DFT results

PBEsol gives AgAu2Ga (#216) a density ρ of 14.19 g/cm^3, a nearest-neighbor distance averaged over all atoms of 2.790 Å, an a-axis length of 6.443 Å and a mean distance d_avg of the 8 nearest atoms from the Ga site of 2.790 Å. PBE predicts that GaSb2BBi4 (#156) has a formation enthalpy of 0.38 eV/atom. PBEsol predicts that AlBN2 (P3m1) (-2.4% biaxial strain in the (0001) plane) has a lowest ω_opt(Γ) (< 0 if imaginary) of 298.4 cm⁻¹ and an average high-frequency dielectric constant of 4.963. PW91 gives osbornite (TiN) (+2% [001] uniaxial strain, lateral dimensions fixed) a D(E) averaged from about 0.2 eV below to about 0.2 eV above EF of 0.442 states/eV per atom, a mean Fermi velocity ⟨vF⟩ of 6.761 10⁵ m/s, a strain energy Es of 6.202 meV per atom and an applied uniaxial stress (σ > 0 for tension) of 10.21 GPa. PBEsol predicts that NbV2In (#40) (under biaxial strain of +1.5% in the (001) plane) has a D(E) averaged from about 0.2 eV below to about 0.2 eV above EF of 1.445 states/eV per atom. PBE+D3(BJ) predicts that SnPtTe4 (P2/m) (+1% uniaxial strain along [010]) has a D(E) averaged from about 0.2 eV below to about 0.2 eV above EF of 0.367 states/eV per atom, a strain energy Es of 0.647 meV per atom and an applied uniaxial stress (σ > 0 for tension) of 0.775 GPa. PBE+D3(BJ) predicts that As2Te (P4/nmm) has a calculated energy gap of 0.00 eV. LDA gives ZrSe2 (P42/nmc) a mean atomic volume of 22.8 Å³ per atom. SCAN predicts that NbTi5C2N2 (#5) (under biaxial strain of +2% in the (001) plane) has a calculated energy gap of 0.00 eV. CHGNet 0.3.0 (machine-learned potential) predicts that ordered Hg0.25Zn0.75S (#115) ((001) in-plane biaxial strain of +2.4%, no out-of-plane cell relaxation) (remark: without LO-TO splitting) has a maximum zone-center phonon frequency (no LO-TO splitting) of 273 cm⁻¹. LDA gives ordered W0.5Mo0.5S1.75Se0.25 (#6) (under biaxial strain of -1% in the (001) plane) a directional harmonic mean hole mass ⟨1/mh*⟩⁻¹ of 0.769 m_e. PET-OMat-S (machine-learned potential) gives ordered W0.5Mo0.5N (#194) (under biaxial strain of -0.75% in the (0001) plane) a lowest ω_opt(Γ) (< 0 if imaginary) of 77.36 cm⁻¹.